Task: estimate the r2SCANh result for monoclinic KSeO<sub>2</sub>F (space group Cc).
Answer: net magnetization 0.00 μB/atom

Task: estimate the r2SCAN+rVV10 result for monoclinic ZnS<sub>2</sub>O<sub>4</sub> (space group C2/c).
Answer: net magnetization 0.00 μB/atom

Q: What does r²SCAN give for orthorhombic ZrTiGe<sub>2</sub> (space group Cmcm)?
A: The net magnetization is 0.04 μB/atom.

Task: estimate the r2SCAN+U result for orthorhombic LiNiF<sub>3</sub> (space group Imm2).
Answer: net magnetization 0.00 μB/atom

Task: estimate the GGA-PBEsol result for hexagonal SrPd<sub>3</sub>Cu<sub>2</sub> (space group P6/mmm).
Answer: net magnetization 0.00 μB/atom

Q: What does r²SCAN give for monoclinic Na<sub>2</sub>TaSbO<sub>6</sub> (space group P2<sub>1</sub>/m)?
A: The net magnetization is 0.00 μB/atom.

Q: What does r2SCAN+rVV10 give for rhombohedral Na<sub>4</sub>CdP<sub>2</sub> (space group R-3m)?
A: The net magnetization is 0.00 μB/atom.

Q: What does r2SCAN+D3 give for monoclinic (HF)<sub>3</sub>(NF<sub>3</sub>) (space group P2<sub>1</sub>)?
A: The net magnetization is 0.00 μB/atom.

Task: estimate the r²SCAN result for orthorhombic LiSc<sub>3</sub>C<sub>4</sub> (space group Immm).
Answer: net magnetization 0.00 μB/atom

Q: What does r2SCAN+rVV10 give for hexagonal SrPdSb (space group P-6m2)?
A: The net magnetization is 0.00 μB/atom.

Task: estimate the r2SCAN+rVV10 result for AgMgInI6 (space group R3).
Answer: net magnetization 0.00 μB/atom

Q: What does r2SCAN+rVV10 give for rhombohedral Sn<sub>2</sub>P<sub>2</sub>S<sub>6</sub> (space group R-3)?
A: The net magnetization is 0.00 μB/atom.

Task: estimate the GGA-PBEsol result for Ca4PdCd3 (space group Im-3m).
Answer: net magnetization 0.00 μB/atom

Task: estimate the r²SCAN result for cubic Mg<sub>2</sub>Si (space group Fm-3m).
Answer: net magnetization 0.00 μB/atom

Task: estimate the r²SCAN result for NaCa2SiN3 (space group C2/m).
Answer: net magnetization 0.00 μB/atom

Q: What does r2SCAN+rVV10 give for monoclinic TiO(SeO<sub>4</sub>) (space group P2<sub>1</sub>/c)?
A: The net magnetization is 0.00 μB/atom.